Calculations on a neutral Pd monovacancy in InPdRhY (space group F4̄3m, no. 216) (relative to the pure elements, supercell of 32 atoms) with PET-MAD-S 1.6 (machine-learned potential) yield an energy of formation of 1.13 eV.
Calculations on neutral antisite Se on the S sublattice (site 3 of 4) in TiZr₂S₄Se₂ (space group Cm, no. 8) (relative to the pure elements, supercell of 36 atoms) with rVV10 (remark: doubtful: it relaxed to a cell whose proportions differ from the given one's by over 8%) yield an energy of formation of 0.60 eV.
With r2SCAN meta-GGA, we obtain for a neutral C vacancy (next to 3 Nb and 3 Ta) in Ta4NbV3C4 (space group P3m1) (48-atom cell, from the pure elements) an energy of formation of 3.23 eV.
Calculations on a neutral Ca vacancy in Ca2ZnGa4Al3 (space group P-4m2) (30-atom cell, from the pure elements) with r2SCAN+D3(BJ)-ATM (remark: doubtful: it includes the strain energy of another functional's geometry) yield an energy of formation of 2.81 eV.
Calculations on a neutral Au monovacancy in Au₂Rb₄O (space group C2/m, no. 12) (relative to the pure elements, supercell of 35 atoms) with DFT (PBEsol) (remark: doubtful: it relaxed to a cell whose proportions differ from the given one's by over 8%) yield an energy of formation of 0.12 eV.
Calculations on a neutral Ni vacancy (13-fold site) in PtNi3Si2 (space group P4mm) (24-atom cell, from the pure elements) with MS2 (remark: doubtful: it includes the strain energy of another functional's geometry) yield an energy of formation of 1.33 eV.
With DFT (PBEsol), we obtain for neutral antisite Hf on the Al sublattice in AlFe₄Hf (space group F4̄3m, no. 216) (relative to the pure elements, supercell of 24 atoms) an energy of formation of -0.05 eV.
With r2SCAN meta-GGA, we obtain for a neutral Sc vacancy (site 3 of 4) in Sc8N5 (space group R-3m) (52-atom cell, Sc-rich) an energy of formation of 5.07 eV.
Calculations on a neutral W monovacancy (site 1 of 4) in MoW₄TaN₆ (space group P3m1, no. 156) (relative to the pure elements, supercell of 48 atoms) with r2SCAN+SOC yield an energy of formation of 0.61 eV.
With MACE-MPA-0 (machine-learned potential), we obtain for a neutral Al monovacancy (site 1 of 3) in Al₃Ga₃In₂Sb₈ (space group P1, no. 1) (relative to the pure elements, supercell of 32 atoms) an energy of formation of 1.45 eV.
With MACE-MPA-0 (machine-learned potential), we obtain for a neutral Te monovacancy (next to 4 Cd) in ZnCd₄Te₅ (space group I4̄, no. 82) (relative to the pure elements, supercell of 30 atoms) an energy of formation of 2.55 eV.
Calculations on a neutral Zr monovacancy (14-fold site) in In₃AgZr₅ (space group P6₃/mcm, no. 193) (relative to the pure elements, supercell of 36 atoms) with HSE06 hybrid DFT (remark: doubtful: it includes the strain energy of another functional's geometry) yield an energy of formation of 2.57 eV.